## Fe1 In1 Mn1 V1 in F-43m, #216, in the unit cell of VMnFeAl
r2SCAN meta-GGA results
remark: doubtful
magnetization M: 1.03 Bohr magnetons per atom

## Mn3 Nb2 Ta1 in I4/mmm, #139
DFT (PBEsol) results
atomic volume: 13.8 Å³/atom